We ran r²SCAN on KTaN2 (potassium tantalum nitride) (I-42d, No. 122) and found that its mass density is 5.61 g/cm^3, its energy above the convex hull of competing phases is 7 meV/atom and its E_coh per atom is 5.71 eV per atom.

We ran r²SCAN+rVV10 on TiMoTe4 (titanium molybdenum telluride) (Pmma, No. 51) and found that its mass density is 6.97 g/cm^3, its energy above the convex hull of competing phases is 112 meV/atom, its E_coh per atom is 3.95 eV per atom and its total DOS at the Fermi energy is 0.52 per eV per atom.

When intermetallic La5Sn3 (I4/mcm, No. 140) is calculated with GGA-PBE, the mass density is 6.58 g/cm^3, the energy above the convex hull of competing phases is 16 meV/atom, the E_coh per atom is 4.52 eV per atom and the total DOS at the Fermi energy is 1.30 per eV per atom.

When BaPtP (P-6m2) is calculated with r²SCAN, the mass density is 8.30 g/cm^3, the energy above the convex hull of competing phases is 73 meV/atom, the E_coh per atom is 4.89 eV per atom and the total DOS at the Fermi energy is 0.45 per eV per atom.

When LiBeOF (P-3m1, No. 164) is calculated with r²SCAN, the mass density is 2.87 g/cm^3, the energy above the convex hull of competing phases is 98 meV/atom and the E_coh per atom is 5.25 eV per atom.

When TiV2O7 (titanium vanadium oxide) (Amm2, No. 38) is calculated with r²SCAN, the mass density is 2.07 g/cm^3, the energy above the convex hull of competing phases is 68 meV/atom and the E_coh per atom is 6.07 eV per atom.

We ran r²SCAN+rVV10 on Lu3SeSF5 (P63mc) and found that its mass density is 8.57 g/cm^3, its energy above the convex hull of competing phases is 61 meV/atom and its E_coh per atom is 6.04 eV per atom.

When Ca2Cl3 (calcium chloride) (P63mc, No. 186) is calculated with r²SCAN+rVV10, the mass density is 2.55 g/cm^3, the energy above the convex hull of competing phases is 45 meV/atom and the E_coh per atom is 4.16 eV per atom.

When Li2WO4 (C2) is calculated with r²SCAN, the mass density is 4.58 g/cm^3, the energy above the convex hull of competing phases is 39 meV/atom and the E_coh per atom is 5.59 eV per atom.

When intermetallic CaPt5 (P6/mmm, No. 191) is calculated with r²SCAN, the mass density is 15.50 g/cm^3, the energy above the convex hull of competing phases is -27 meV/atom, the E_coh per atom is 5.67 eV per atom and the total DOS at the Fermi energy is 0.52 per eV per atom.

When CaMgPN3 (Cc, No. 9) is calculated with r²SCAN, the mass density is 3.13 g/cm^3 and the E_coh per atom is 4.78 eV per atom.

We ran r²SCAN on Be3BN3 (R3c) and found that its mass density is 2.47 g/cm^3 and its E_coh per atom is 5.63 eV per atom.

When ReMnB (rhenium manganese boride) (P6222, No. 180) is calculated with r²SCAN, the mass density is 12.84 g/cm^3, the energy above the convex hull of competing phases is -12 meV/atom, the E_coh per atom is 5.98 eV per atom and the total DOS at the Fermi energy is 0.33 per eV per atom.

We ran r²SCAN on Ti2ZnB2 (titanium zinc boride) (Pmmm, No. 47) and found that its mass density is 5.42 g/cm^3, its energy above the convex hull of competing phases is 20 meV/atom, its E_coh per atom is 5.41 eV per atom and its total DOS at the Fermi energy is 0.21 per eV per atom.

We ran GGA-PBE on intermetallic TiNbCo (Fmmm, No. 69) and found that its mass density is 7.29 g/cm^3, its energy above the convex hull of competing phases is 44 meV/atom, its E_coh per atom is 5.99 eV per atom and its total DOS at the Fermi energy is 1.31 per eV per atom.

Experimentally, Se4O12 (P-421c) has a density of 3.44 g/cm³. We ran r²SCAN+D4 on Se4O12 (I-4, No. 82) and found that its mass density is 3.39 g/cm^3 and its energy above the convex hull of competing phases is 181 meV/atom.

We ran r²SCAN+rVV10 on Cs2HgBr2Cl2 (I4/mmm, No. 139) and found that its mass density is 4.60 g/cm^3, its energy above the convex hull of competing phases is -14 meV/atom and its E_coh per atom is 2.71 eV per atom.

We ran r²SCAN on Li4TaO4F (C2/m, No. 12) and found that its mass density is 5.33 g/cm^3, its energy above the convex hull of competing phases is 52 meV/atom and its E_coh per atom is 5.40 eV per atom.

We ran r²SCAN on Ag3NSeO3 (R3c, No. 161) and found that its mass density is 6.46 g/cm^3, its energy above the convex hull of competing phases is 327 meV/atom and its E_coh per atom is 3.15 eV per atom.

When P3O2I7 (Pm, No. 6) is calculated with optB86b-vdW, the mass density is 3.79 g/cm^3 and the energy above the convex hull of competing phases is 131 meV/atom.

When Na2LiAs (sodium lithium arsenide) (P63/mmc, No. 194) is calculated with GGA-PBE, the mass density is 2.41 g/cm^3, the energy above the convex hull of competing phases is 5 meV/atom and the E_coh per atom is 2.20 eV per atom.

When NaGaTe2 (I4/mcm) is calculated with r²SCAN+rVV10, the mass density is 5.10 g/cm^3, the energy above the convex hull of competing phases is -6 meV/atom and the E_coh per atom is 3.00 eV per atom.

We ran r²SCAN on CaVN2 (calcium vanadium nitride) (P4/nmm, No. 129) and found that its mass density is 3.87 g/cm^3, its E_coh per atom is 5.38 eV per atom and its total DOS at the Fermi energy is 0.05 per eV per atom.

In experiments on NaF (Fm-3m), the cohesive energy is 761 kJ/mol (heats of formation). In experiments on NaF (villiaumite, Fm-3m), the density is 2.78 g/cm³. When NaF (sodium fluoride) (I41md, No. 109) is calculated with r²SCAN+rVV10, the mass density is 2.91 g/cm^3 and the E_coh per atom is 3.89 eV per atom.